First-principles data

Crystal & Space group & Case & Method & Remark & Result \\
\hline
Ca2PdAu & Fm-3m & - & HSE06 & - & density of states within about 0.2 eV of the Fermi level 0.342 states/eV per atom; mean Fermi velocity 8.814 10⁵ m/s \\
Bi2InSbTe6(010) surface & Imm2 & 9.5 Å film & HSE06 & - & density of states within about 0.2 eV of the Fermi level 0.469 states/eV per atom \\
WCo(11-20) surface & R-3m & 6.7 Å film & PBEsol & - & density of states within about 0.2 eV of the Fermi level 1.238 states/eV per atom; spin polarisation near the Fermi level -11.85 %; largest spin moment on one atom 0.850 μB \\
Hf2Zr2C3(001) surface & P-1 & 16.8 Å film & r2SCAN+SOC & - & density of states within about 0.2 eV of the Fermi level 0.503 states/eV per atom \\
Fe6AlSi5(001) surface & Immm & 11.7 Å film & r2SCAN & doubtful: the cells may be in different spin or electronic states, so their differences needn't come from the stated change & density of states within about 0.2 eV of the Fermi level 0.505 states/eV per atom \\
Sc3RuCo2Sn3(10-10) surface & P-62m & 6.4 Å film & HSE06 & - & density of states within about 0.2 eV of the Fermi level 0.323 states/eV per atom; spin polarisation near the Fermi level 3.83 %; largest spin moment on one atom 1.615 μB \\
Cr2Rh5(001) surface & C2/c & 6.7 Å film & PBEsol & - & density of states within about 0.2 eV of the Fermi level 1.308 states/eV per atom; spin polarisation near the Fermi level 18.59 %; largest spin moment on one atom 2.197 μB \\
CoPt2Cu & I4/mmm & - & PBEsol & - & density of states within about 0.2 eV of the Fermi level 1.189 states/eV per atom; mean Fermi velocity 2.846 10⁵ m/s; spin polarisation near the Fermi level -63.09 %; shear modulus (Hill average) 93.90 GPa; Young's modulus (Hill average) 249.0 GPa; elastic constant C11 327.7 GPa \\
Sc2Fe3Si & P63/mmc & (10-10) surface, 12.7 Å film & r2SCAN & - & density of states within about 0.2 eV of the Fermi level 0.727 states/eV per atom; spin polarisation near the Fermi level -29.14 %; largest spin moment on one atom 2.862 μB \\
SrZn2Al2 & - & (100)-oriented film, about 8 Å thick (on the ordered crystal's own axes), with Si for the outermost Al & r2SCAN & doubtful & density of states within about 0.2 eV of the Fermi level 0.312 states/eV per atom \\
IrRhNi2Al4(110) surface & P4/mmm & 10.4 Å film & N12 & - & density of states within about 0.2 eV of the Fermi level 0.449 states/eV per atom \\
Ca2LaZn2Ga2 & R-3m & (11-20) surface, 8.8 Å film & PBEsol & - & density of states within about 0.2 eV of the Fermi level 0.781 states/eV per atom \\
Ta10Nb & - & (001) film, about 7 Å thick ({510} on the underlying cubic axes), with Ti for the outermost Ta & HSE06 & - & density of states within about 0.2 eV of the Fermi level 0.858 states/eV per atom \\
V2CSn MAX phase(11-20) surface & P6_3/mmc & 7.7 Å film & PBEsol & - & density of states within about 0.2 eV of the Fermi level 0.908 states/eV per atom \\
NbAu4Ag(110) surface & P4/mmm & 6.1 Å film & r2SCAN+SOC & - & density of states within about 0.2 eV of the Fermi level 0.601 states/eV per atom \\
Pt2In3 & - & (0001)-oriented film, about 11 Å thick, with Sn for the outermost In & WC & - & density of states within about 0.2 eV of the Fermi level 0.503 states/eV per atom \\
Sc3Sn(111) surface & Pm-3m & 10.3 Å film & PBEsol & - & density of states within about 0.2 eV of the Fermi level 1.881 states/eV per atom \\
Sc3S2(0001) surface & R-3c & 8.8 Å film & r2SCAN+D3(BJ) & - & density of states within about 0.2 eV of the Fermi level 1.059 states/eV per atom \\
Ti5ZnGa2 & I4/mmm & - & LDA & - & density of states within about 0.2 eV of the Fermi level 0.962 states/eV per atom \\
HfPt2Cu & - & (100) film, about 8 Å thick ({110} on the underlying tetragonal axes), with Zn for the outermost Cu & MS-B86bl & - & density of states within about 0.2 eV of the Fermi level 0.794 states/eV per atom \\
Ti5In & P-62m & - & HSE06 & - & density of states within about 0.2 eV of the Fermi level 0.540 states/eV per atom \\
Ti4NiGe3(100) surface & I4/mcm & 9.7 Å film & HSE06 & - & density of states within about 0.2 eV of the Fermi level 0.390 states/eV per atom; spin polarisation near the Fermi level -14.96 %; largest spin moment on one atom 0.969 μB \\
HfZrB4 & P6/mmm & (11-20) surface, 4.7 Å film & WC & - & density of states within about 0.2 eV of the Fermi level 0.392 states/eV per atom \\
Y2Pt6Si & R-3m & - & AM05 & - & density of states within about 0.2 eV of the Fermi level 0.332 states/eV per atom \\
TiTa4W5(110) surface & P4/mmm & 9.0 Å film & HSE06 & - & density of states within about 0.2 eV of the Fermi level 0.712 states/eV per atom \\
CaPt3P(100) surface & I4mm & 8.0 Å film & r2SCAN+SOC & - & density of states within about 0.2 eV of the Fermi level 0.385 states/eV per atom \\
Au3Ag2Sn2 & C2/m & (001) surface, 12.7 Å film & HSE06 & - & density of states within about 0.2 eV of the Fermi level 0.235 states/eV per atom \\
Mn2Fe5Co & P3m1 & - & HISS & - & density of states within about 0.2 eV of the Fermi level 0.461 states/eV per atom \\
NpRu2Si2(100) surface & I4/mmm & 8.2 Å film & LDA & - & density of states within about 0.2 eV of the Fermi level 2.282 states/eV per atom; spin polarisation near the Fermi level 73.17 % \\
YCuSi3(100) surface & P2/m & 7.9 Å film & OFR2 & - & density of states within about 0.2 eV of the Fermi level 0.306 states/eV per atom \\
Ag2CuSn & Pmmn & (100) surface, 9.2 Å film & PBEsol & doubtful & density of states within about 0.2 eV of the Fermi level 0.311 states/eV per atom \\
Zr2Rh2Au & P4/mbm & - & HSE06 & - & density of states within about 0.2 eV of the Fermi level 0.568 states/eV per atom \\